With r2SCAN, we obtain for Ba2NiAsN in P4/mmm a V/N of 24.1 A^3/atom. With r2SCAN, we obtain for Ir₂Sn₂Sr₃ in Pbcm, orthorhombic a V/N of 27.0 A^3/atom. With r2SCAN, we obtain for Co₂Ge₄Sc₃ in C2/m, monoclinic a V/N of 16.5 A^3/atom. Calculations on Ba₆O₈U in Fm3̄m, cubic with r2SCAN+U yield a V/N of 21.9 A^3/atom. Calculations on P₃SSc₈Se₄ in R3̄m, rhombohedral with r2SCAN yield a V/N of 19.5 A^3/atom. Calculations on GeRh₄Sc₃ in P4/mmm, tetragonal with r2SCAN yield a V/N of 15.7 A^3/atom. With r2SCAN+U+rVV10, we obtain for Cs3NiCl5 in C2/m a V/N of 33.0 A^3/atom. With r2SCAN+rVV10, we obtain for Br₆NbRb₂ in I4/mmm, tetragonal a V/N of 32.2 A^3/atom. With r2SCAN, we obtain for MgSiZn in Pnma, orthorhombic a V/N of 16.9 A^3/atom. Calculations on t-lithium iron dioxide in Pna2₁, orthorhombic with r2SCAN+U yield a V/N of 11.0 A^3/atom. With r2SCAN, we obtain for Ba2Pd4SnSb3 in P-4m2 a V/N of 24.4 A^3/atom. Calculations on Rb3MnCl6 in P21/c with r2SCAN+U+rVV10 yield a V/N of 30.3 A^3/atom.